First-principles data

When hexagonal La₂Pd₃Ag₆ in P6̄2m, No. 189 is calculated with r²SCAN, the calculated band gap is 0.00 eV.